DFT results

DFT-PBE run on SnSi₂O₆ (C2), uniaxially strained by -0.5% along [100] finished: maximum distance from Sn to its first-shell neighbors = 1.953 Å, strain averaged over the two transverse directions = 0.123 %
DFT-PBE run on SnGeSi₄N₈ (Pm), biaxial ε_∥ = +1.6%, (001) plane finished: maximum distance from Sn to its first-shell neighbors = 2.041 Å, strain along the (001) plane normal = -1.177 %
DFT-PBE run on HfSnO₄ (Cmmm) finished: maximum distance from Sn to its first-shell neighbors = 2.100 Å
PBE+D3(BJ) run on Sn₅S₃Se₇ (Cm), biaxial ε_∥ = +0.8%, (010) plane finished: maximum distance from Sn to its first-shell neighbors = 2.739 Å, strain along the (010) plane normal = -0.316 %
DFT-PBEsol run on SnGe (Pmma) finished: maximum distance from Sn to its first-shell neighbors = 2.778 Å
DFT-r2SCAN run on Ag₁₂Sn₃Sb (Pmm2), uniaxially strained by -0.8% along [001] finished: maximum distance from Sn to its first-shell neighbors = 3.043 Å, strain averaged over the two transverse directions = 0.300 %
DFT-PBEsol run on PbCdSnTe₃ (Cm), uniaxially strained by +4.5% along [100] finished: maximum distance from Sn to its first-shell neighbors = 3.373 Å, strain averaged over the two transverse directions = -0.767 %
DFT-r2SCAN run on GeSi2C2Sn (Imm2), +0.75% biaxial strain in the (010) plane finished: maximum distance from Sn to its first-shell neighbors = 2.398 Å, strain along the (010) plane normal = -0.608 %
DFT-PBEsol run on PdNiSn₂ (Pmc2₁), uniaxially strained by -3% along [010] finished: maximum distance from Sn to its first-shell neighbors = 2.858 Å, strain averaged over the two transverse directions = 1.123 %
DFT-r2SCAN run on Sn₅Ge₇ (C2), biaxial ε_∥ = +1.5%, (010) plane finished: maximum distance from Sn to its first-shell neighbors = 2.899 Å, strain along the (010) plane normal = -0.937 %
DFT-r2SCAN run on Sn₅Ge₃ (Cm), uniaxially strained by +1% along [010] finished: maximum distance from Sn to its first-shell neighbors = 2.840 Å, strain averaged over the two transverse directions = -0.224 %
DFT-r2SCAN run on SnSi₇ (Amm2), biaxial ε_∥ = -2%, (001) plane finished: maximum distance from Sn to its first-shell neighbors = 2.515 Å, strain along the (001) plane normal = 1.495 %
DFT-PBEsol run on Sn2GeSi5 (Cm), +2.4% uniaxial strain along [001] finished: maximum distance from Sn to its first-shell neighbors = 2.700 Å, strain averaged over the two transverse directions = -0.679 %
DFT-PBEsol run on Sn₂GeSi₃N₈ (Pm), biaxial ε_∥ = -1%, (001) plane finished: maximum distance from Sn to its first-shell neighbors = 2.069 Å, strain along the (001) plane normal = 0.744 %
DFT-PBEsol run on Zn₂HfSnO₆ (P2₁/c), biaxial ε_∥ = +3%, (010) plane finished: maximum distance from Sn to its first-shell neighbors = 2.182 Å, strain along the (010) plane normal = -2.358 %
DFT-PBEsol run on Sn₈STe₇ (Pmmm) finished: maximum distance from Sn to its first-shell neighbors = 3.285 Å
DFT-PBE run on SnGe₅Se₂Te₄ (Cm), uniaxially strained by +2% along [001] finished: maximum distance from Sn to its first-shell neighbors = 3.341 Å, strain averaged over the two transverse directions = -0.063 %
DFT-r2SCAN run on Sn₄GeSi₃ (Pmm2), biaxial ε_∥ = +1.2%, (010) plane finished: maximum distance from Sn to its first-shell neighbors = 2.796 Å, strain along the (010) plane normal = -0.564 %
rev-vdW-DF2 run on SnGeSeTe (Pmn2₁), biaxial ε_∥ = +3%, (010) plane finished: maximum distance from Sn to its first-shell neighbors = 2.865 Å, strain along the (010) plane normal = -1.450 %
r2SCAN+rVV10 run on Sn₂Ge₂SSe₃ (Pm), at a pressure of 3 GPa finished: maximum distance from Sn to its first-shell neighbors = 2.742 Å, volumetric strain = -7.812 %
DFT-PBEsol run on Cs₆ZnSnS₆ (Cm), biaxial ε_∥ = +2.4%, (100) plane finished: maximum distance from Sn to its first-shell neighbors = 2.422 Å, strain along the (100) plane normal = -1.937 %
DFT-PBEsol run on Ag₃Cu₃Sn₂ (Pm), biaxial ε_∥ = +1.5%, (001) plane finished: maximum distance from Sn to its first-shell neighbors = 3.143 Å, strain along the (001) plane normal = -2.695 %
DFT-PBEsol run on SnSiO₄ (P2), at a pressure of 4.5 GPa finished: maximum distance from Sn to its first-shell neighbors = 2.231 Å, volumetric strain = -11.23 %
DFT-PBE run on AgCu₃Ni₂Sn₂ (Amm2), biaxial ε_∥ = -1.5%, (010) plane finished: maximum distance from Sn to its first-shell neighbors = 2.916 Å, strain along the (010) plane normal = 2.137 %
DFT-PBEsol run on SnS (Pnma), uniaxially strained by -2% along [001] finished: maximum distance from Sn to its first-shell neighbors = 2.693 Å, strain averaged over the two transverse directions = 0.640 %
DFT (LDA) run on AgCu₅Sn₂ (Pm), biaxial ε_∥ = +1%, (001) plane finished: maximum distance from Sn to its first-shell neighbors = 2.946 Å, strain along the (001) plane normal = -1.314 %
DFT-PBE run on Sn₂S₃Se (Ima2), biaxial ε_∥ = -0.5%, (001) plane finished: maximum distance from Sn to its first-shell neighbors = 2.714 Å, strain along the (001) plane normal = 0.259 %
DFT-PBEsol run on Au3PdCu4Sn4 (Amm2), -0.75% uniaxial strain along [100] finished: maximum distance from Sn to its first-shell neighbors = 2.903 Å, strain averaged over the two transverse directions = 0.214 %
DFT-PBEsol run on SrScSn₂Si₂ (Amm2) finished: maximum distance from Sn to its first-shell neighbors = 3.548 Å
DFT-r2SCAN run on Sn3Ge5 (Pm), at 0.5 GPa finished: maximum distance from Sn to its first-shell neighbors = 2.790 Å, volumetric strain = -0.858 %
rev-vdW-DF2 run on Mo₂Sn₃S₁₀ (C2/m), uniaxially strained by -2.4% along [010] finished: maximum distance from Sn to its first-shell neighbors = 2.617 Å, strain averaged over the two transverse directions = 1.030 %
DFT-r2SCAN run on K2SnBr6 (P21/c), -1% biaxial strain in the (001) plane finished: maximum distance from Sn to its first-shell neighbors = 2.632 Å, strain along the (001) plane normal = 1.105 %